Q: What does RPBE//r2SCAN+rVV10 give for the reaction O-Mg(C5H5)* + H2O2 → O-Mg(OOH)* + CpH (co-reactant's ligand exchange; following O-H* + MgCp2 → O-Mg(C5H5)* + CpH; the grafted Mg is bonded to one O and one OH of the surface) on SiO2(101) (α-cristobalite, 4.9 single silanols/nm²) (simulation box cross-sectional area: 1.63 nm2) (remark: not checked against measurements)?
A: The reactant adsorption energy (negative if bound) is -0.21 eV, the reaction energy from separated reactants to separated products is -0.19 eV, the relative energy of the adsorbed product state before desorption (separated reactants = 0) is -0.44 eV and the ΔE for desorption of the volatile product is 0.25 eV.

Q: What does HSE06-D3(BJ)//r2SCAN+rVV10 give for the etch step (*Si)2SnCl2 + Cl2(g) → (*Si)SnCl3 + *SiCl (Cl2 breaking the Sn-Si back bond; once the site has reacted with 1 Cl2; Sn in place of the reacting Si atom) on (100) silicon with a 2×1 dimer reconstruction and every dimer atom singly Cl-terminated (simulation box with 1.18 nm² in-plane area) (remark: not checked against measurements; includes the strain of a crowded layer)?
A: The reactant adsorption energy (negative if bound) is -0.24 eV.

Q: What does HSE06-D3(BJ)//r2SCAN+rVV10 with a ωB97M-V cluster correction give for the etch step (*Ge)SiH2(OH) + H(g) → *Ge• + SiH3(OH)(g) (H• breaking the last Si-Ge back bond, from the Si side) on mono-H-terminated Ge(111), one H per top-layer Ge (periodic surface cell, 1.25 nm² in area) (remark: not checked against measurements)?
A: The adsorption energy before reaction (negative if bound) is 0.07 eV, the reaction energy from the separated reactants to the separated products is -1.11 eV, the reaction energy with products still adsorbed, relative to the separated reactants is -1.41 eV and the desorption energy of the gaseous reaction product is 0.29 eV.

Task: estimate the HSE06-D3(BJ)//r2SCAN+rVV10 with a ωB97M-V cluster correction result for the reaction N-H* + InCl3 → N-InCl2* + HCl (first ligand exchange) on (0001) surface of β-Si3N4 covered with NH2 (6.0 nm⁻²) and NH (6.0 nm⁻²) (simulation box cross-sectional area: 1.50 nm2) (remark: not checked against measurements).
Answer: reactant adsorption energy (negative if bound) -2.12 eV, reaction energy from separated reactants to separated products -0.29 eV, relative energy of the adsorbed product state before desorption (separated reactants = 0) -1.20 eV and ΔE for desorption of the volatile product 0.91 eV